- B₃PAs₂ (Imm2), (100)-plane biaxial strain: +2.4%: PET-MAD-S 1.6 (machine-learned potential) lowest optical phonon at the zone centre (negative if imaginary) 182.9 cm⁻¹
- Ga4PN3 (P-43m), on the lattice of Ga4AsN3: GFN1-xTB (tight binding) bulk modulus 85 GPa
- Ta₂O₃Se (P3m1): PBE+D3(BJ) density of states at the Fermi level 1.346 states/eV per atom
- Ge₃Si₃N₈ (P6̄), (0001)-plane biaxial strain: -2%: PBEsol volume 11.0 Å³ per atom
- HfFe₃ (R3̄m): r2SCAN (remark: doubtful) lattice constant a 5.533 Å, lattice constant c 19.16 Å
- MoVN₂ (Pmm2), constrained to the NbVN₂ lattice: LDA density of states within about 0.2 eV of the Fermi level 0.510 states/eV per atom, mean Fermi velocity 3.559 10⁵ m/s
- MoSTe (R3m), (0001)-plane biaxial strain: +1.2%: vdW-DF-cx calculated smallest direct gap 1.286 eV
- Hf₂Ag (I4/mmm), (001)-plane biaxial strain: -1.5%: AM05 volume 19.7 Å³ per atom